Simulation summary

r²SCAN run on ordered YCuSe0.75S0.25Te (Pm) finished: formation energy = -1.23 eV per atom
HSE06 run on ordered Ba0.25Ca0.75Se (I4/mmm) finished: calculated band gap = 2.92 eV
PBEsol run on CdMnOS (P4/nmm), on the lattice of CdCoOS finished: net magnetic moment = 0.99 μB per atom
HLE17 run on SeOCl2 (P2_1/m), at p = 2 GPa finished: calculated band gap = 2.95 eV
HISS run on L21 InPd2Mn, +3% equibiaxial strain in (001) finished: density of states within about 0.2 eV of the Fermi level = 0.290 states/eV per atom, spin polarisation near the Fermi level = -8.10 %, largest spin moment on one atom = 4.559 μB [measured: unstrained InPd2Mn (cubic, Fm-3m): ordered moment = 4.3 μB (for Mn, 4.2 K)]
AM05 run on Co3Hf2Si4 (P-3m1) finished: volume = 14.7 Å³ per atom
SOGGA run on CdSnPbSe3 (P2_1/m) finished: hole mass (harmonic mean over directions) = 0.216 m_e
PBEsol run on Mg6Rh4ZnCdSi4 (Cm) finished: volume = 16.2 Å³ per atom
MS1 run on Zn3Pd2Ce (P6/mmm) (remark: doubtful: it includes the strain energy of another functional's geometry) finished: formation energy = -0.60 eV per atom
PBEsol run on ScB4N5 (I-4) finished: volume = 7.1 Å³ per atom
RS-DDH run on C6H6BFO2 (P2_1/c) finished: calculated smallest direct gap = 6.632 eV
r²SCAN+D3(BJ) run on Sn3TiSSe7 (P3m1), at p = 2 GPa finished: change in volume = -5.511 %
MACE-MPA-0 (machine-learned potential) run on Ti2LaKO6 (Fm-3m) (remark: without LO-TO splitting) finished: highest zone-center phonon frequency = 826 cm⁻¹
LDA run on Ta3O8 (Pmma) finished: density of states within about 0.4 eV of the Fermi level = 0.394 states/eV per atom
HSE06 run on Ba2CuAgSb2 (P-6m2), +2% uniaxial strain along [11-20], other dimensions held finished: calculated smallest direct gap = 0.925 eV, energy relative to the unstrained cell = 3.789 meV/atom, uniaxial stress, positive in tension = 1.834 GPa
SCAN0 run on C7H7NO3S (P-1), at p = 4 GPa finished: calculated smallest direct gap = 3.663 eV
PET-OMAD-S (machine-learned potential) run on ordered Cd0.2Hg0.4Zn0.4S (R3m) finished: volume = 22.7 Å³ per atom
LDA run on NiN4H6O4 (C2/m), at p = 6 GPa finished: mean electron effective mass = 1.25 electron masses
HISS run on Co8MoNb2Ta (P3m1), at p = 5 GPa (remark: doubtful: the cell isn't fully relaxed) finished: density of states within about 0.4 eV of the Fermi level = 0.402 states/eV per atom, spin polarisation near the Fermi level = 1.78 %, largest spin moment on one atom = 2.173 μB
HSE06+D3(BJ) run on cyclododecasulfur (S), +3% biaxial (001) strain at constant perpendicular cell length finished: calculated band gap = 3.34 eV [measured: unstrained S (native sulfur, Fddd): band gap = 2.6 eV (approximate)]
r²SCAN run on Al2Pt3Cu3Ni2 (Pm) finished: density = 11.91 g/cm³, mean distance to the nearest neighbour = 2.545 Å, lattice constant a = 4.593 Å, lattice constant b = 2.767 Å, lattice constant c = 10.47 Å, β of the conventional cell = 96.98 °
PET-OMAD-S+D3(BJ) (machine-learned potential) run on C10H6Ga2F4N4 (C2/m), +3% uniaxial strain along [001] finished: energy relative to the unstrained cell = 0.304 meV/atom, uniaxial stress, positive in tension = 0.211 GPa
PBEsol run on AlSnGaNi2 (Cm) finished: density of states within about 0.4 eV of the Fermi level = 0.256 states/eV per atom, energy relative to the P2/m order = -12.85 meV/atom
SOGGA11 run on SnIn2ZnN4 (Pm) finished: lowest optical phonon at the zone centre (negative if imaginary) = 70.21 cm⁻¹